{"compound": "Ta4W3As2", "space_group": "I4/mmm", "method": "DFT (r2SCAN)", "bulk modulus B0 [GPa]": 132}
{"compound": "orthorhombic sodium calcium cobalt nitride (NaCa2CoN3)", "space_group": "Cmcm", "method": "DFT (r2SCAN)", "bulk modulus B0 [GPa]": 79}
{"compound": "orthorhombic Bi1 O3 Sb1", "space_group": "Imma", "method": "DFT (r2SCAN)", "bulk modulus B0 [GPa]": 23}
{"compound": "trigonal Pd-Pt-Bi compound PdPtBi2", "space_group": "P-3m1", "method": "DFT (r2SCAN)", "bulk modulus B0 [GPa]": 107}